Computed values

Calculations on cubic magnesium zinc oxide (Mg3ZnO4) in Pm-3m (at 5 GPa) with HSEsol yield a computed smallest direct gap of 5.464 eV.
Calculations on CuPt-ordered AlGaAs2 with HSE12s yield a computed smallest direct gap of 1.844 eV.
With DFT (LDA), we obtain for tetragonal PoGa2Te4 in I4/m a computed smallest direct gap of 1.090 eV.
Calculations on cubic cesium sodium indium hydride (Cs2NaInH6) in Fm-3m (at 4.5 GPa) with PBEsol+D3(BJ)-ATM yield a computed smallest direct gap of 2.037 eV.
Calculations on cubic lithium tantalum sulfide (Li3TaS4) in P-43m with CAM-B3LYP yield a computed smallest direct gap of 7.380 eV.
With hybrid DFT (HSE06), we obtain for La2O2ClI in P4mm a computed smallest direct gap of 4.894 eV.
Calculations on Na6OTe2 in Fm-3m with GW (G0W0 from HSE06) yield a computed smallest direct gap of 2.158 eV.
Calculations on rhombohedral AlCdAsSe in R3m (-3% biaxial strain in the (0001) plane) with hybrid DFT (HSE06) yield a computed smallest direct gap of 1.901 eV.
With DD-r²SCANH, we obtain for orthorhombic magnesium cadmium zinc telluride (Mg2CdZn2Te5) in Imm2 a computed smallest direct gap of 2.712 eV.
Calculations on monoclinic hafnium titanium oxide (Hf3TiO8) in C2/m (-2.4% biaxial strain in the (001) plane, other dimensions held) with RS-DDH yield a computed smallest direct gap of 4.767 eV.
Calculations on orthorhombic Na3HF2 in Immm with DFT-PBEsol yield a computed smallest direct gap of 5.225 eV.
Calculations on rhombohedral potassium metaniobate in R3m (+2.4% biaxial strain in the (11-20) plane) with hybrid DFT (HSE06) yield a computed smallest direct gap of 4.641 eV.
With hybrid DFT (HSE06), we obtain for rhombohedral sodium magnesium mercury fluoride (Na2MgHgF6) in R3 (+1% uniaxial strain along [1-100]) a computed smallest direct gap of 5.073 eV.
Calculations on TiPtSi in F-43m (at 8 GPa) with hybrid DFT (HSE06) yield a computed smallest direct gap of 2.737 eV.
With DFT (LDA), we obtain for cubic intermetallic LiZrRhSn in F-43m a computed smallest direct gap of 1.955 eV.
Calculations on monoclinic ZnAsS3 in C2/m (+1% biaxial strain in the (001) plane) with HSE06+D3 yield a computed smallest direct gap of 2.902 eV, an energy relative to the unstrained cell of 1.549 meV/atom and a mean in-plane stress, positive in tension of 1.380 GPa.
Calculations on Sr2ZnCdO2S2 in Cm with BEEF-vdW yield a computed smallest direct gap of 2.089 eV.
With HSE12s+SOC, we obtain for stannite-type HgCu2GeS4 a computed smallest direct gap of 1.458 eV. Experimentally, HgCu2GeS4 (high-temperature orthorhombic, Pmn21) has a band gap of 1.6 eV.
With hybrid DFT (HSE06), we obtain for triclinic molybdenum tungsten oxide (Mo3WO12) in P1 (+1.5% biaxial strain in the (001) plane) a computed smallest direct gap of 2.765 eV, an energy relative to the unstrained cell of 0.913 meV/atom and a mean in-plane stress, positive in tension of 0.381 GPa.
With DFT (LDA), we obtain for anatase hafnium(IV) oxide in I41/amd (at 6 GPa) a computed smallest direct gap of 4.642 eV. Experiment gives HfO2 (phase not stated) at ambient pressure a smallest direct gap of 5.9 eV.
With PBEsol+D3(BJ), we obtain for tetragonal Al2PAs in P-4m2 (at 2 GPa) a computed smallest direct gap of 1.244 eV.
With hybrid DFT (HSE06), we obtain for trigonal ZnS (zinc monosulfide) in P3m1 (+3.6% shear strain between [0001] and [1-100]) a computed smallest direct gap of 3.346 eV. As measured, unstrained ZnS (sphalerite, F-43m) has a band gap of 3.7 eV (0 K).
Calculations on Hf2Pt2AlSb in I-42d with hybrid DFT (HSE06) yield a computed smallest direct gap of 1.362 eV.
Calculations on MgSiO3 in C2/m (+0.8% biaxial strain in the (001) plane) with LAK yield a computed smallest direct gap of 5.910 eV. In experiments on unstrained MgSiO3 (enstatite, Pbca), the band gap is 8.8 eV (300 K, normal-incidence specular reflectance).